First-principles data

Crystal, Symmetry, System, Method, Remark, E_form [eV atom⁻¹]
tetragonal Ni4CaSb2, I4/mcm, -, DFT (r2SCAN), -, -0.38
FeRu3CoNi2, Amm2, -, DFT (r2SCAN), doubtful, 0.17
orthorhombic HgLi2SiSe4, Pmn21, -, DFT (r2SCAN), doubtful: it includes the strain energy of another functional's geometry, -0.85
triclinic ordered Ir2Te0.75S2.25, P1, -, DFT (r2SCAN), -, -0.32
NbRh4Al5, P4/mmm, -, PET-MAD-S 1.6 (machine-learned potential), -, -0.99
Sn4Ge4SeSTe6, P-1, -, DFT-PBEsol, -, -0.21
tetragonal NbTbBa2O6, I4/m, -, DFT-PBEsol, -, -3.16
orthorhombic BiSrLi, Pnma, -, hybrid DFT (HSE06), -, -0.97
monoclinic MoZrPdSe6, Cm, "nanosheet, thickness 1 layer", rVV10, -, -0.50
tetragonal TiZr2Mg, P4/mmm, -, DFT-PBEsol, -, 0.00
Fe6Co3Pt2Ni, P4mm, -, rVV10, doubtful: it includes the strain energy of another functional's geometry, -0.02
trigonal TlHgRbCl6, P312, -, DFT (r2SCAN), doubtful: it includes the strain energy of another functional's geometry, -1.14